Simulation summary

r²SCAN run on Rh3Y4Si (Pmm2) finished: number of electrons in occupied 4d states per Y atom = 1.9, occupied Y 4d band center relative to the Fermi level = -2.07 eV, number of electrons in occupied 4d states per Rh atom = 8.5, occupied Rh 4d band center relative to the Fermi level = -2.30 eV, number of electrons in occupied 3p states per Si atom = 3.0, occupied Si 3p band center relative to the Fermi level = -2.51 eV